Computed values

r2SCAN+rVV10 shifted to the HSE06 gap gives C40H24F4N2O8Rh2 (#2) a refractive index for 589 nm light polarised at an angle of 35° to the b-axis of 1.71, a refractive index at 25° from [001] at a wavelength of 589 nm of 1.92 and a principal refractive index at 589 nm (3° from a) of 3.40.
r2SCAN+rVV10 shifted to the HSE06 gap gives DyRbS2 (#166) a refractive index for 589 nm light polarised normal to the c axis of 2.28 and a refractive index along the c axis at 589 nm of 2.17.
r2SCAN+rVV10 shifted to the HSE06 gap predicts that C32H26N2O2S4 (#2) has a refractive index for 589 nm light polarised at an angle of 29° to the b-axis of 1.53, a principal refractive index at 589 nm (30° from a) of 2.24 and a refractive index at 19° from [001] at a wavelength of 589 nm of 4.14.
r2SCAN shifted to the HSE06 gap predicts that RbO3 (rubidium ozonide) (#4) has a refractive index at 49° from [001] at a wavelength of 589 nm of 1.46, a refractive index for 589 nm light polarised parallel to the b-axis of 1.58 and a principal refractive index at 589 nm (39° from a) of 1.81.